Calculated properties

Q: What does harmonic transition-state theory on rev-vdW-DF2 give for *CH$_{3}$CH$_{2}$I → *CH$_{2}$CH$_{2}$I + *H on (CH$_{3}$)$_{3}$CN*-precovered Mo(110), 2.9 (CH$_{3}$)$_{3}$CN* nm⁻² (surface cell area 1.75 nm²) (remark: this method missed its lab check on clean surfaces' barriers; the barrier may be too high, as the path starts above the reactants' lowest state; the path may rise further; any barrier to entering the layer is left out; only an estimate, as no saddle converged; further bonds break past the saddle)?
A: The log10 γ (reaction probability per gas-phase collision with the surface, no blocking by the layer, 300 °C) is -2.0.

Q: What does harmonic transition-state theory on r2SCAN+rVV10//rev-vdW-DF2 give for the reaction Ir(cod)(Cp)* → Ir(cod)* + (Cp)* on Ir(211) precovered with 7.7 O per nm² (1.82 nm² cell, cod: 1,5-cyclooctadiene) (remark: the same calculation in rev-vdW-DF2 missed its lab check on clean surfaces' barriers; any barrier to entering the layer is left out; DFT didn't follow the whole path; may be too fast, as any rise to the separated fragments isn't counted)?
A: The log10 γ (reaction probability per gas-phase collision with the surface, no blocking by the layer, 300 °C) is 0.0.

Task: estimate the harmonic transition-state theory on r2SCAN+rVV10//rev-vdW-DF2 result for adsorbed (CH₃)₂NNH₂ splitting into adsorbed N(CH₃)₂ and NH₂ on Ru(0001) predosed with 1.9 (Cp) per nm² (supercell area of 1.59 nm²) (remark: the same calculation in rev-vdW-DF2 missed its lab check on clean surfaces' barriers; any barrier to entering the layer is left out; may be too fast, as any rise to the separated fragments isn't counted).
Answer: log10 γ (reaction probability per gas-phase collision with the surface, no blocking by the layer, 300 °C) 0.0